First-principles data

reconstructed variant of F-bearing amorphous Al2O3, recoil ejection of Al from the surface, Al given momentum along the outward surface normal, 3 Al-O and 1 Al-F bonds to the rest of the surface, Δz = 2.74 Å below the highest atom, 1.11 nm² cell, 0 K by r2SCAN meta-GGA (remark: a learned potential made the glass) -> average Al-O bond length to the surface before the kick 1.76 Å, bond length d_Al–F to the substrate before the impulse 1.82 Å, Bader partial charge on the recoil aluminum atom before it is kicked 2.49 e, average QTAIM charge of the F atoms directly bonded to it before the impulse -0.89 e, average QTAIM charge of the O atoms directly bonded to it before the impulse -1.64 e